LiYSi (space group P6̄2m, no. 189)
functional: r²SCAN+rVV10
formation enthalpy: -0.67 eV per atom